Computed values

Task: estimate the RPBE result for a neutral vacant O site (next to 2 W) in tetragonal tungsten(VI) oxide (#129) (32-atom cell, W-rich) (remark: doubtful: it includes the strain energy of another functional's geometry).
Answer: formation energy 0.73 eV